Computed values

Within rev-vdW-DF2, subsurface O interstitial at the Si-terminated IrSi(011) surface (with b < a < c, 10.2 O/nm² adsorbed layer (8 per cell), its most weakly bound atom at the lowest-energy site at depths up to 2.15 Å, the rest of the layer staying on the surface) (remark: the layer reconstructs the surface, and other reconstructions may be lower; a whole plane shifted sideways, so it may depend on the slab's size) is found to have a max. host atom displacement (combined effect of all O in the cell) of 3.47 angstrom and a substrate deformation energy per supercell caused by all its O atoms of 11.06 eV.
subsurface N interstitial in Si/Ti-terminated C54-TiSi$_2$(131) (axes a < b < c, the most weakly bound atom of an adsorbed layer of 9.5 N atoms/nm² (7 per cell), with the others left on the surface, most stable site 2.15 to 4.3 Å deep) was studied in rev-vdW-DF2 (remark: the layer reconstructs the surface, and other reconstructions may be lower), where its max. host atom displacement (combined effect of all N in the cell) equals 1.18 angstrom and its substrate deformation energy per supercell caused by all its N atoms equals 4.35 eV.